Calculated properties

Calculations on Gd2NBr2 (P3m1, #156) with r2SCAN+rVV10 yield a net magnetization of 2.98 Bohr magnetons per atom. Calculations on Cr2O5 (I213, #199) with r2SCAN+U yield a net magnetization of 0.29 Bohr magnetons per atom. Calculations on PbCdBr4 (R-3m, #166) with HSE06+D3 yield a net magnetization of 0.00 Bohr magnetons per atom. With r2SCAN+U, we obtain for ZnFe3O2(PO4)2 (C2) a net magnetization of 0.00 Bohr magnetons per atom. Calculations on Cs3TlSn4 (Ama2, #40) with PBE yield a net magnetization of 0.00 Bohr magnetons per atom. With r2SCAN, we obtain for LaGdMgHfO6 (P21, #4) a net magnetization of 0.00 Bohr magnetons per atom. With PBE, we obtain for NaFe2F6 (C2/m, #12) a net magnetization of 0.00 Bohr magnetons per atom. Calculations on Li9Mg3Ge4 (Pmm2, #25) with PBE yield a net magnetization of 0.00 Bohr magnetons per atom. Calculations on Cs3Pd6S8 (Amm2) with r2SCAN yield a net magnetization of 0.06 Bohr magnetons per atom. Calculations on K3Fe2Cl9 (Cm) with r2SCAN+U+rVV10 yield a net magnetization of 0.00 Bohr magnetons per atom. With r2SCAN, we obtain for NaCu6O8 (Fm-3m, #225) a net magnetization of 0.20 Bohr magnetons per atom. Calculations on Sr6Ni2O9 (I4/m, #87) with r2SCAN yield a net magnetization of 0.00 Bohr magnetons per atom. With PBE, we obtain for MgPd2In (Fm-3m) a net magnetization of 0.00 Bohr magnetons per atom. Calculations on weissbergite (TlSbS2) (P-1, #2) with r2SCAN yield a net magnetization of 0.00 Bohr magnetons per atom. Calculations on Ba2BeSe2F2 (Ibam, #72) with r2SCAN+rVV10 yield a net magnetization of 0.00 Bohr magnetons per atom. With r2SCAN, we obtain for LaTaO4 (Cmc21, #36) a net magnetization of 0.00 Bohr magnetons per atom. Calculations on HfF4 (Cmcm, #63) with r2SCAN yield a net magnetization of 0.00 Bohr magnetons per atom. With r2SCAN0, we obtain for RbClO3 (R3m, #160) a net magnetization of 0.00 Bohr magnetons per atom. With r2SCAN+rVV10, we obtain for BaPtCl6 (P63/m) a net magnetization of 0.00 Bohr magnetons per atom. Calculations on CsK2Au3S3 (Cmcm, #63) with r2SCAN+rVV10 yield a net magnetization of 0.00 Bohr magnetons per atom. Calculations on Li4Mn3H2S6 (C2) with r2SCAN yield a net magnetization of 0.33 Bohr magnetons per atom. With r2SCAN, we obtain for VRuPd2 (P4/mmm, #123) a net magnetization of 0.00 Bohr magnetons per atom. With r2SCAN+U, we obtain for KFeIr2O8 (P2/c) a net magnetization of 0.00 Bohr magnetons per atom. Calculations on FeF6 (R-3, #148) with r2SCAN+U yield a net magnetization of 0.57 Bohr magnetons per atom.